Computed values

With DFT (LDA), we obtain for a freestanding sheet of monoclinic Sr2SnI6 in C2/m (2 layers) a calculated minimum direct band gap of 2.619 eV.